DFT results

| formula | system | method | remark | result |
|---|---|---|---|---|
| bare Ir(111) | O atom (in CO; bonded to C; one of 2 alike) of reacted W(CO)6 (split into C4O4W (on Ir) and 2 × CO (on Ir)), coverage 0.98 per nm² | r2SCAN ΔSCF on r2SCAN+rVV10 geometries | its lab check passed, but had no case like this; other products may be lower | E_B(O 1s) (E_F = 0, calibrated to one experimental line) 532.07 eV |
| a-HfO2 on a-In3GaZn2O8 | mean line of the regular O atoms inside the amorphous HfO2 in a stack | HSE06 ΔSCF | one small model of the interface; includes this model's interface dipole | energy of the O 1s core level below the valence band maximum (VBM) of amorphous In3GaZn2O8, calibrated to a single measured line 527.68 eV |